Simulation summary

Compound & Space group & System & Theory & DOS within ~0.4 eV of E$_{F}$ [states/eV per atom] & Degree of spin polarisation around E$_{F}$ [%] & Total spin moment m$_{s}$ of the cell [Bohr magnetons] & Largest single-site spin moment (m$_{max}$) [Bohr magnetons] \\
\hline
hexagonal UPtAl & P$\bar{6}$2m & tin-for-aluminum substitution ($\mathrm{Sn_{Al}}$), 1/9 substitution & SOGGA & 1.826 & 66.41 & 18.17 & 1.947 \\